First-principles data

| Compound | Symmetry | Case | Functional | Remark | Result |
|---|---|---|---|---|---|
| Cu2FeSnS4 | I-42m, No. 121 | (100) slab, 8.1-Å-thick slab | PBEsol | not the ground state | surface energy γ 0.81 J/m² |
| AuInTe2 | P2_1, No. 4 | substitutional Se on the Te site (4-fold site), 1-in-16 replacement | HISS | - | calculated largest Eg near the Fermi energy 0.930 eV; calculated electronic gap between occupied and empty levels 0.930 eV |